Computed values

reaction Ni(CH3N(CH3)CH2C(CH3)O)(dmap)* → Ni(dmap)* + CH3N(CH3)CH2C(CH3)O* on Al-terminated Ni2Al3(10-11), dmap: 1-dimethylamino-2-propoxide by rev-vdW-DF2 -> Ni-N distance in the transition state (breaking bond) 3.15 Å, magnitude of the transition state's imaginary frequency (rigid slab) 207 cm-1, net Bader charge on the adsorbate in the transition state -4.04 e, zero-point correction to the forward barrier -0.10 eV
(2×1)-reconstructed Si(100) surface with each dimer atom capped by a single H, band of the C-C stretch of CH bonded to two C and Ru (mixed with the bend of CH bonded to two C and Ru; C-C stretch of CH2 bonded to two C; the highest in wavenumber of 3 such; one mode per cell) at the reacting site after the step Si-H* + Ru(EtCp)(dmpd) → Si-Ru(EtCp)* + Hdmpd (dmpd = 2,4-dimethylpentadienyl), simulation cell of 1.2 nm² by DFT-PBEsol (remark: the product may have lower forms) -> mean length of the stretching bonds 1.432 Å